Computed values

With rev-vdW-DF2, we obtain for K2GeBr6 (space group P-3m1) a crystallographic density D_x of 3.70 g/cc.
With r2SCAN meta-GGA, we obtain for MnCuH2 (space group P4/mmm) a magnetization M of 0.00 μB per atom.
With r2SCAN meta-GGA, we obtain for Li3PS4 (space group I-42m) a computed minimum vertical gap between the valence and conduction bands of 3.27 eV.
Calculations on NaFe(TeO3)2 (space group P21/c) with r2SCAN meta-GGA yield a magnetic energy difference ΔE = E_other − E_FM (lowest-energy other order) of -11 meV per magnetic atom.
Calculations on indium selenoiodide (space group R3m) with r²SCAN+rVV10 yield a computed ΔE (lowest direct gap − fundamental gap, free-standing 1L) of 0.00 eV, a monolayer ionization potential of 5.49 eV, a vacuum level difference across the freestanding monolayer of 0.54 eV, a computed band gap shift of the free-standing single layer relative to the bulk of 0.29 eV and a net magnetic moment per unit area of a freestanding monolayer of 0 μB per nm².
Calculations on ZnS2O7 (space group C2) with DD-r²SCANH with spin-orbit coupling yield a difference between the lowest direct and fundamental band gaps (E_dir − E_g) in DD-r2SCANH of 0.19 eV.
Calculations on CuTcO4 (space group I-4) with r2SCAN meta-GGA yield a crystallographic density D_x of 3.12 g/cc and a cohesive energy of 4.84 eV per atom.
With r²SCAN+rVV10, we obtain for KGd2CuS4 (space group Cmcm) a computed minimum vertical gap between the valence and conduction bands of 1.25 eV.
Calculations on Ba3Ir4Ge4 (space group I-43m) with r2SCAN meta-GGA yield a crystallographic density D_x of 10.04 g/cc, an E_hull (compound itself excluded from the hull) of 73 meV per atom, a cohesive energy of 5.16 eV per atom and a DOS(E_F) of 0.57 per eV per atom.
With r²SCAN+rVV10, we obtain for CsCl-type rubidium bromide a crystallographic density D_x of 4.06 g/cc, an E_hull (compound itself excluded from the hull) of -315 meV per atom and a cohesive energy of 3.14 eV per atom. Measurements on RbBr (NaCl structure, Fm-3m) find a cohesive energy of 3.12 eV per atom. Measurements on RbBr (cubic, Fm-3m) find a density of 3.35 g/cm³ (298 K).
With r2SCAN meta-GGA, we obtain for MgMn6Si6 (space group P6/mmm) a maximum atomic magnetic moment μ_max of 2.26 μ_B, a saturation magnetic polarisation J_s of 0.00 T, a magnitude of the spin polarization at the Fermi level of 0.0 % and a magnetic energy difference ΔE = E_other − E_FM (lowest-energy other order) of -8.9 meV per magnetic atom.
Calculations on LaAs5 (space group P21/m) with r2SCAN meta-GGA yield a volume of 24.4 Å³/atom.
Calculations on CaBeC (space group P63/mmc) with r2SCAN meta-GGA yield a crystallographic density D_x of 2.74 g/cc, a cohesive energy of 4.50 eV per atom and a DOS(E_F) of 0.10 per eV per atom.
With HSE06 hybrid DFT, we obtain for Ba3(PO4)2 (space group R-3m) a computed minimum vertical gap between the valence and conduction bands of 7.03 eV.
With DD-r²SCANH with spin-orbit coupling, we obtain for BaS2O7 (space group C2) a computed band gap of 10.53 eV.
Calculations on Ba2BiFeO6 (space group Fm-3m) (double counting: following, kelvin: 600) with PBEsol+DMFT at 600 K yield a magnetic-ion contribution to the states at the poorer edge of the DMFT gap (0 if there is no gap or a wide band sets it) of 0.0 %.
Calculations on LiRuO3 (space group R3c) with r²SCAN linear response yield a magnon band width W_mag (linear-response method) of 151 meV, a Weiss temperature from linear-response exchange parameters of -757 K and a linear-response magnon speed of 47.3 km s⁻¹.
With r²SCAN+rVV10, we obtain for RbMo3O9 (space group C2/m) a crystallographic density D_x of 4.79 g/cc, an E_hull (compound itself excluded from the hull) of 5 meV per atom and a cohesive energy of 5.61 eV per atom.
Calculations on PdZr2S4 (space group Pm) (no spin) with r²SCAN+rVV10 yield a volume of 20.7 Å³/atom.
Calculations on OsB5 (space group P6/mmm) with r2SCAN meta-GGA yield a volume of 7.3 Å³/atom.
With HSE06 hybrid DFT, we obtain for Ag2TiBr6 (space group R-3) a computed minimum vertical gap between the valence and conduction bands of 2.07 eV.
Calculations on Hf2Fe (space group Fd-3m) with r2SCAN meta-GGA yield a maximum atomic magnetic moment μ_max of 2.15 μ_B, a saturation magnetic polarisation J_s of 0.00 T, a magnitude of the spin polarization at the Fermi level of 0.0 % and a magnetic energy difference ΔE = E_other − E_FM (lowest-energy other order) of -7 meV per magnetic atom.
Calculations on Ta5RuB4 (space group Pmm2) with DFT (PBE) yield a volume of 12.3 Å³/atom.
With DFT (PBE), we obtain for potassium lutetium tetrafluoride (space group I41/a) a magnetization M of 0.00 μB per atom.
Calculations on Li4Sr3Si2N6 (space group C2/m) with r2SCAN meta-GGA yield a crystallographic density D_x of 3.91 g/cc and a cohesive energy of 4.39 eV per atom.
Calculations on Ca3Y2Mn4O11 (space group P1) with r²SCAN+U yield a heat of formation of -2.80 eV per atom.
Calculations on BaFe4InO7 (space group Imm2) with r²SCAN+U yield a crystallographic density D_x of 5.55 g/cc and an E_hull (compound itself excluded from the hull) of 49 meV per atom.
With r²SCAN+U, we obtain for LiV3O4 (space group C2/m) a crystallographic density D_x of 5.01 g/cc.
With r²SCAN+U, we obtain for Zn2Mo3O8 (space group R-3m) a maximum atomic magnetic moment μ_max of 1.12 μ_B and a saturation magnetic polarisation J_s of 0.00 T.
Calculations on Cd3SbTeSe3I (space group P63mc) with r²SCAN+D4 yield a volume of 31.8 Å³/atom.
With r²SCAN+rVV10, we obtain for Hf2Te (space group C2/m) a crystallographic density D_x of 11.29 g/cc, an E_hull (compound itself excluded from the hull) of 4 meV per atom, a cohesive energy of 5.88 eV per atom and a DOS(E_F) of 0.44 per eV per atom.
With r²SCAN+rVV10, we obtain for Al3PS3 (space group Cm) a heat of formation of -1.07 eV per atom.